Calculated properties

CaPdH (#63) by r2SCAN => E$_f$ -0.6 eV per atom
GaAs, doped with 10^18.5 cm⁻³ Be, grown at 600 °C with anion share 0.5 and 10^0 bar of hydrogen by our DFT code (r²SCAN) => common logarithm of the number of holes per cubic centimeter 18.50, log10 of the solubility limit in cm⁻³ 20.37, supersaturation Δμ -0.721 eV
F/Si$_5$/CN slab doped with 20×10¹² holes/cm² at a strain of +2% by Quantum ESPRESSO (PBE, charged gate) => energy-gap Stark shift -13 meV, capacitance equivalent thickness 1.78 nm
CsAu$_2$Sn$_2$ (#164), (10-12) facet by r2SCAN => work function Φ 3.3 eV